First-principles data

## (H2)_i in low-density a-InGaZnO4 (ρ = 5.24 g cm⁻³), mean over sites beside voids
r2SCAN + transition-state theory results
remark: a learned potential made the glass; not checked against measurements
log10 of the lowest-barrier hop's rate per second (charge 0, from H2 to one H on metal and a hydroxyl, at 100 °C): 4.8
log10 of the lowest-barrier hop's rate per second (charge 0, from H2 to one H on metal and a hydroxyl, at 250 °C): 6.5
log10 of the lowest-barrier hop's rate per second (charge 0, from H2 to one H on metal and a hydroxyl, at 400 °C): 7.4